First-principles data

According to HSE06+D3(BJ), a two-dimensional crystal of At2 Br1 [C2] (4-layer) has a CBM depth below vacuum of 5.0 eV. At the PBEsol+D3(BJ) level, a slab cut parallel to the (110) plane of Cl1 Li1 (slab thickness of about 12 Å) shows a CBM depth below vacuum of 2.0 eV. According to BEEF-vdW, the (001) surface of CaTiF6 [Fm-3m] (12.3 Å film) has a CBM depth below vacuum of 5.0 eV. At the HISS level, a (001) slab of Ga1 K1 Se2 [C2/c] (d_slab = 5.4 Å) shows a CBM depth below vacuum of 2.3 eV. At the HLE17 level, the (010) surface of BiAlTe3 [P21/m] (12.4 Å film) shows a CBM depth below vacuum of 4.9 eV. At the DFT (LDA) level, a (010) slab of Pb4 S1 Sn1 Te4 [Cm] (d_slab = 6.9 Å) shows a CBM depth below vacuum of 4.4 eV. According to DFT-PBEsol, a (11-20) slab of Ag1 Cl6 Cs1 Sn1 [P312] (d_slab = 6.8 Å) has a CBM depth below vacuum of 4.9 eV. According to DFT-r2SCAN, a (11-20) slab of As1 Sb1 Y2 [P63/mmc] (d_slab = 4.2 Å) has a CBM depth below vacuum of 4.0 eV. According to PBEsol+D3(BJ), a (010) slab of Cs2 Pb1 S4 Zn2 [C2/m] (d_slab = 8.1 Å) has a CBM depth below vacuum of 2.3 eV. According to BLYP, a (110) slab of Pb1 S5 Sr4 [I4/m] (d_slab = 20.0 Å) has a CBM depth below vacuum of 1.0 eV. At the DFT-PBEsol level, a (0001) slab of trigonal Na3InCl6 [P-31c] (d_slab = 6.2 Å) shows a CBM depth below vacuum of 2.8 eV. According to DFT (LDA), a (010) slab of Ca1 P4 [P21/c] (d_slab = 12.9 Å) has a CBM depth below vacuum of 3.8 eV. According to BLYP, a (010) slab of Cd4 S3 Te1 [Cm] (d_slab = 8.5 Å) has a CBM depth below vacuum of 3.7 eV. At the DFT-r2SCAN level, the (100) surface of Sr2ZrTiO6 [I4/m] (11.2 Å film) shows a CBM depth below vacuum of 3.0 eV. At the DFT-PBEsol level, the (100) surface of KInTe2 [I4/mcm] (12.8 Å film) shows a CBM depth below vacuum of 4.0 eV. At the r2SCAN+D4 level, a (11-20) slab of Br6 Ca1 Cs1 In1 [P312] (d_slab = 7.2 Å) shows a CBM depth below vacuum of 4.1 eV. According to HSEsol+SOC, a (100) slab of Cu2 Ge1 S1 Se2 [Cmc21] (d_slab = 5.8 Å) has a CBM depth below vacuum of 4.1 eV. According to HSE06+D3, a two-dimensional crystal of Br1 Lu1 O1 [R-3m] (2-layer) has a CBM depth below vacuum of 2.8 eV. According to DFT-PBEsol, the (110) surface of SrSbO2Cl [P21/m] (10.5 Å film) has a CBM depth below vacuum of 2.8 eV. According to r2SCAN+rVV10, a (100) slab of Cd1 F1 H1 O1 [Pmn21] (d_slab = 12.1 Å) has a CBM depth below vacuum of 3.9 eV. At the HISS level, the (110) surface of FrInO2 [I-42d] (6.7 Å film) shows a CBM depth below vacuum of 2.4 eV. According to TASK, a sheet of Na2PdCl6 [R-3] (3 layers) has a CBM depth below vacuum of 6.1 eV. According to DFT-PBEsol, the (110) surface of BaCa4Te5 [C2/m] (8.6 Å film) has a CBM depth below vacuum of 2.9 eV. At the TM level, a (010) slab of Cd4 Hg1 Se1 Te4 [Cm] (d_slab = 6.8 Å) shows a CBM depth below vacuum of 3.8 eV.